When Ba_Hf–Ti_Hf in monoclinic HfO₂ (space group P2₁/c, #14) (charge -3, spin 1/2, about C1 symmetry, nucleus: Hf with 7 O at 2.01 to 2.26 Å, 3.84 Å from the atom with the most spin) is calculated with HSE (remark: hardly checked against measurements for such a metal; the isotropic part lacks core polarization), the principal ¹⁷⁷Hf hyperfine value (smallest in size) is 9.61 MHz, the principal ¹⁷⁷Hf hyperfine value (middle in size) is 9.64 MHz and the principal ¹⁷⁷Hf hyperfine value (largest in size) is 10.9 MHz.